| Formula | Symmetry | System | measured | Functional | Remark | Result |
|---|---|---|---|---|---|---|
| zinc-blende CdS | F-43m | - | CdS (P63mc): Young's modulus 45 GPa; CdS (hexagonal, P63mc): shear modulus 15 GPa (polycrystal, 293 K) | PET-OMat-S (machine-learned potential) | - | G_VRH 18.48 GPa; isotropic Young's modulus in the Voigt–Reuss–Hill (VRH) scheme 49.71 GPa; C11 83.57 GPa; C12 30.59 GPa; C13 46.46 GPa; C33 67.51 GPa |
| Ir6ZnAl5 | Cmmm | - | - | PET-MAD-S 1.6 (machine-learned potential) | - | G_VRH 128.2 GPa; isotropic Young's modulus in the Voigt–Reuss–Hill (VRH) scheme 321.3 GPa; Poisson's ratio (Voigt–Reuss–Hill average) 0.253; polycrystalline P-wave velocity 5.275 km s⁻¹; transverse acoustic velocity vT in polycrystalline form 3.033 km s⁻¹; Debye temperature derived from elastic moduli 421.8 K |
| trigonal InSbSSe2 | P3m1, no. 156 | uniaxial strain ∥ [11-20]: +0.5% | - | r2SCAN+D3(BJ) | - | average electron effective mass 0.18 m_0 |
| Y4Hf2As5P | Cm | - | - | r2SCAN meta-GGA | - | DOS near EF (about ±0.4 eV) 0.265 states/eV per atom |
| monoclinic Au2AgCo2Zn2 | C2/m, no. 12 | - | - | PET-OMat-S (machine-learned potential) | - | volume per atom 14.8 Å3/atom |
| C7H6ClN3O4S2 | P1 | - | - | DSH | - | theoretical direct gap Eg,dir 6.240 eV |
| trigonal Hf2WV2Se10 | P-3m1, no. 164 | - | - | rVV10 | - | DOS near EF (about ±0.4 eV) 0.523 states/eV per atom; spin polarization near the Fermi level 49.44 %; maximum local spin moment 1.252 Bohr magnetons; magnetocrystalline anisotropy energy (positive for an easy axis) -0.059 meV atom⁻¹; MAE density (easy axis if positive) -0.413 MJ/m³; orbital moment m_orb of the most strongly magnetic element -0.021 Bohr magnetons |
| orthorhombic YNiCu | Pmma, no. 51 | (100) biaxial strain, ε∥ = +2%, ε⊥ = 0 | - | r2SCAN+rVV10 | - | DOS near EF (about ±0.2 eV) 0.620 states/eV per atom; E(ε) − E(0) 8.642 meV atom⁻¹; average in-plane stress (tensile positive) 3.759 GPa |
| LiCrS2 | C2/m | - | LiCrS2 (phase not stated): ordered moment 2.26 μB (for Cr, 4.2 K) | HSEsol | - | maximum local spin moment 2.973 Bohr magnetons |
| Au | Fm-3m | -1.5% biaxial strain in the (111) plane | unstrained Au (fcc, Fm-3m): a = 4.079 Å (298 K, X-ray diffraction); unstrained Au (native gold, Fm-3m): density 19.3 g/cm³ | r2SCAN meta-GGA | - | unit-cell edge length a 4.119 Å; calculated density 18.74 g/cm^3; mean distance to the closest neighbouring atom 2.874 Å; minimum distance from Au to its nearest neighbors 2.874 Å; d_max from Au to its first coordination shell 2.951 Å; perpendicular strain ε⊥ along the (111) normal 2.401 % |
| monoclinic BaTi2TlO6 | Cm, no. 8 | - | - | SevenNet-l3i5 (machine-learned potential) | without LO-TO splitting | maximum zone-center phonon frequency (no LO-TO splitting) 755 cm-1 |
| orthorhombic IrF4 | Fdd2, no. 43 | under an applied pressure of 2.5 GPa | - | DFT-LDA | doubtful: the smearing may have much effect on the result | net magnetization 0.21 μ_B/atom |
| YNi4Cd | F-43m | -0.5% biaxial strain in the (001) plane | - | DFT (PBEsol) | - | DOS near EF (about ±0.2 eV) 0.742 states/eV per atom; E(ε) − E(0) 0.584 meV atom⁻¹; average in-plane stress (tensile positive) -1.185 GPa |
| tetragonal Sr2PtAuGa12 | I4/mmm, no. 139 | ε_biax = +1% in the (100) plane | - | HISS | - | theoretical bandgap energy 0.00 eV |
| inverse perovskite Ti3InN | - | ε_biax = -2.4% in the (111) plane | - | HSEsol | - | theoretical bandgap energy 0.00 eV |
| trigonal HgZn5Se2Te4 | P3m1, no. 156 | - | - | PBEsol0 | - | theoretical direct gap Eg,dir 1.340 eV |